{"formula": "Ba3In2O6", "sg": "I4/mmm", "case": "-2.4% (001) biaxial strain", "xc": "vdW-DF2", "calculated min. direct gap [eV]": 1.293}